Calculated properties

compound, symmetry, case, method, remark, result
RuNiSi2, P21, "(001) surface, 4.6 Å film", DFT-LDA, doubtful: it includes the strain energy of another functional's geometry, surface energy σ 2.17 J m⁻²
InAlN2, P3m1, "Pb substituting for In (site 3 of 3), 1 in 9", GGA-PBEsol, -, total spin moment per cell 0.920 μ_B; largest on-site spin moment 0.211 μ_B